Computed values

DFT-r2SCAN predicts that monoclinic Mo$_4$Nb (#12) has a (ρλ)_max (worst transport axis) of 7.84 ×10⁻¹⁶ Ω m².